gaseous TaOI2⁻ (triplet, anion of: diiodooxotantalum) was studied in ωB97X-D3(BJ) (remark: a ground state's spin is unsure), where its ZPE correction equals 0.099 eV. a free-standing (100) film of 6 cation layers cut from brookite (Pbca) TiO2 (indexed on a 9.2 × 5.4 × 5.1 Å cell, with 1 × (O replaced by 2 F) on each face per 28 Å² cell) was studied in HSE06 on r2SCAN+rVV10 geometries (remark: not checked against measurements; the k-mesh can miss a band edge), where its electron affinity from the bulk CBM, averaged over both surfaces equals 5.66 eV. Within r2SCAN meta-GGA, a Ga atom (bonded to 5 O; 3.21 Å from the defect) at an O vacancy holding one H (charge -1; as H on metal; the missing O was bonded to 1 In and 2 Ga; nearest metals Ga at 2.0 Å, In at 2.1 Å, Ga at 2.2 Å, Ga at 2.6 Å and Ga at 3.4 Å) in amorphous In-Ga-Zn oxide (In:Ga:Zn = 2:3:1) (remark: such values missed their lab check; a learned potential made the glass; it may ionize in a larger cell; metals trap two of the electrons, and in HSE06 such forms are almost never as stable as charge +1) is found to have a ⁷¹Ga quadrupole coupling C_Q (eQV_zz/h) of -18.5 MHz and an asymmetry parameter η of the electric field gradient tensor of 0.22. As on Si's site at the single Shockley stacking fault (4,2) on (0001) in SiC (P63mc) (6H polytype, Zhdanov numbers counted towards the Si face, charge +1) was studied in HSE06 on r2SCAN geometries (remark: not checked against measurements), where its dopant segregation energy at the site closest to the fault plane, taken from the side of the polar fault with the lower dopant energy, negative values meaning segregation is favored equals 0.053 eV and its dopant segregation energy at the most favorable site near the fault, taken from the side of the polar fault with the lower dopant energy, negative values meaning segregation is favored equals 0.004 eV. C on Al's site next to N on O's site in α-Al2O3 (R-3c) (in its lowest form at each charge) was studied in DD-r2SCAN (remark: not checked against measurements), where its relaxation volume in charge state 0 equals 0.8 Å3, its rate of change of formation energy with (001) in-plane biaxial tensile strain at charge 0 equals 120 meV/%, its rate of change of the formation energy with uniaxial-stress tensile strain along [100], q = 0, lowest value over orientations equals 26 meV/% and its strain derivative of the defect formation energy for uniaxial stress along [100] (tensile strain positive), charge state 0, maximum over defect orientations equals 54 meV/%. An H atom (neighbours In at 1.82 Å (which has 4 O), In at 2.17 Å (6 O); nearest O at 2.62 and 2.66 Å) at interstitial H (charge -1; as H on metal; nearest metals In at 1.8 Å, In at 2.2 Å, Ga at 2.6 Å, In at 2.8 Å and In at 3.4 Å) in amorphous multicomponent oxide with In, Ga and Zn cations in a mole ratio of 3:1:1 was studied in LAK on r2SCAN geometries (remark: such values missed their lab check, which had only other elements; a learned potential made the glass; usually not the lowest form at this charge; includes a lasting rearrangement of the glass), where its ²H quadrupolar coupling constant (C_Q) equals 0.062 MHz and its asymmetry parameter η of the electric field gradient tensor equals 0.04. Within PBEsol on HSE06 geometries, La at the Zr position (La_Zr) in monoclinic zirconia (No. 14) (charge +1, spin 1, about C1 symmetry, nucleus: Zr with 7 O at 2.03 to 2.45 Å, 2.06 Å from the atom with the most spin) (remark: a lower, rearranged state exists; the isotropic part lacks core polarization) is found to have a ⁹¹Zr anisotropic hyperfine coupling constant b (A∥ = a + 2b) of 0.32 MHz. Within r2SCAN ΔSCF on r2SCAN+rVV10 geometries, a C atom (in C4H13AlN; bonded to 2 H, N and C) of reacted AlH3(NEtMe2) (split into C4H13AlN (on Cu) and H (on Cu)) on bare Cu(111) (coverage 1.14 per nm²) (remark: its lab check passed, but had no case like this; other products may be lower; the hole is probably overscreened in this small cell) is found to have a C 1s BE (vs. E_F, one-point calibration to experiment) of 286.40 eV. Within r2SCAN meta-GGA, an O atom (bonded to 2 In and 2 Zn; 3.07 Å from the defect) at an O vacancy holding one H (charge +1; as H on metal; the missing O was bonded to 2 In and 2 Zn; nearest metals Zn at 1.9 Å, In at 2.1 Å, In at 2.5 Å, Zn at 3.0 Å and Ga at 3.4 Å) in amorphous In-Ga-Zn oxide (In:Ga:Zn = 1:1:2) (remark: not checked against measurements; a learned potential made the glass; without the cell's charged background, about 0.2 eV higher per unit of positive charge; with the core hole its sign may differ) is found to have an initial-state O 1s binding energy relative to the average for oxygen in the defect-free film of 0.16 eV and an initial-state O 1s core-level binding energy shift relative to the same atom in the defect-free structure of 0.10 eV. Within r2SCAN meta-GGA, the F-43m InP host with silicon incorporated at 3.7% of the phosphorus lattice positions (7.3×10²⁰ cm⁻³) (neutral dopants in a periodic supercell, lattice constants fixed at the undoped r2SCAN+rVV10 values, without SOC) (remark: not checked against measurements) is found to have a distance of the Fermi level below the top of the valence band when as many holes are added to the undoped host's rigid bands of 0.196 eV and a Fermi-level DOS of the undoped crystal in the rigid-band approximation (RBA) at the same hole density p of 5.7e+21 per eV per cm³. Within PBEsol + non-self-consistent spin-orbit coupling on rescaled r2SCAN geometries, a free-standing (110) nanofilm (thickness 0.65 nm) of zirconium nitride (No. 225) (thickness 4 ML, temperature 300 K, current direction [1-10]) (remark: not checked against measurements; functionals differ widely on its moments) is found to have a ballistic conductance per unit width of 6.30 G₀/nm, a G_ballistic/A of 0.759 ×10¹⁵ S/m², a ballistic conductance per unit area relative to bulk of 0.665 and a conductivity normalised by its bulk value at the same constant τ of 0.404. the protolytic elimination of CH4 from In(CH3)3 + N2H4 to form In(NH2NH)(CH3)2 in the gas phase was studied in PBE0-D3(BJ)//ωB97X-D3(BJ) (remark: the same calculation in ωB97M-V missed its lab check on activation energies), where its enthalpic barrier at 298 K from infinitely separated reactants along the singlet reaction path equals 58.3 kJ/mol. An O atom (bonded to 2 In and 1 Zn; to 2 In and 2 Zn without the defect; 1.46 Å from the defect) at interstitial H (charge -1; as a hydroxyl; nearest metals Zn at 2.3 Å, Zn at 2.4 Å, In at 2.5 Å, In at 2.7 Å and In at 3.3 Å) in amorphous multicomponent oxide with In, Ga and Zn cations in a mole ratio of 2:1:2 was studied in r2SCAN meta-GGA (remark: not checked against measurements; a learned potential made the glass; metals trap two of the electrons, and in HSE06 such forms are almost never as stable as charge +1; includes a lasting rearrangement of the glass; without the cell's charged background, about 0.2 eV higher per unit of positive charge; with the core hole its sign may differ), where its initial-state O 1s binding energy relative to the average for oxygen in the defect-free film equals -0.44 eV and its initial-state O 1s core-level binding energy shift relative to the same atom in the defect-free structure equals -0.24 eV. Within DD-RSH-CAM, the Mn interstitial (Mn_i) in diamond cubic silicon is found to have a d_min(Mn–Si), q = +2 of 2.48 Å, a d_min(Mn–Si), q = +1 of 2.47 Å and a d_min(Mn–Si), q = 0 of 2.44 Å. Within r2SCAN+rVV10, Pca2₁ Hf0.5Zr0.5O2 with 6.25% Ce on the cation sites ((001) film, -2% biaxial strain, Hf15Zr15Ce2O64 SQS cell, homogeneous polarization switching with polar and spacer layers interchanged) is found to have a saddle-point volume per cation site of 33.08 Å3 and a calculated VBM–CBM gap (at the transition state) of 2.67 eV. Within ωB97M-V//ωB97X-D3(BJ), the removal of one fluorine atom from an isolated GaFBr molecule to leave GaBr (remark: not checked against measurements) is found to have a ΔE_diss(0 K) of 3.08 eV.